Simulation summary

Compound	Case	Method	Mean atomic charge of Zr from Bader analysis [e]	Mean atomic charge of Hf from Bader analysis [e]	Mean atomic charge of O from Bader analysis [e]
polar orthorhombic HfO2 doped with 50% Zr (cation-site basis), dopant-ordered by filling adjacent cation planes perpendicular to the Pca2_1 c axis in turn	stress-free, Hf16Zr16O64 cell	r²SCAN+rVV10	2.69	2.73	-1.36